Computed values

With r²SCAN, we obtain for a Ga atom (bonded to 4 O; 2.64 Å from the defect) at interstitial H (charge +1; as a hydroxyl; nearest metals Ga at 2.4 Å, Ga at 2.4 Å, Ga at 2.6 Å, Ga at 2.9 Å and Ga at 2.9 Å) in amorphous Ga-Zn-O with Ga:Zn = 2:1 (remark: not checked against measurements; a learned potential made the glass; includes a lasting rearrangement of the glass; without the cell's charged background, about 0.2 eV higher per unit of positive charge; with the core hole its sign may differ) an initial-state Ga 1s binding-energy shift (relative to its element's mean in the defect-free film) of -0.01 eV and an initial-state Ga 1s binding-energy shift (relative to the same atom without the defect) of -0.17 eV.